Calculated properties

the Ge_Cu substitutional defect at the Σ5(310)[001] STGB in fcc Cu (one Ge atom per 0.20 nm² of boundary, pulled along its normal at 0 K with the lateral lattice held, 40-site bicrystal 3.6 Å across at its narrowest with boundaries 12 Å apart, strain counted from the clean bicrystal's length, tension positive) was studied in DFT (r2SCAN) (remark: not fully relaxed), where its normal stress σ at a strain of 14.25% equals 9.4 GPa, its normal stress σ at a strain of 15% equals 9.1 GPa, its normal stress σ at a strain of 18% equals 9.0 GPa and its normal stress σ at a strain of 21% equals 9.4 GPa.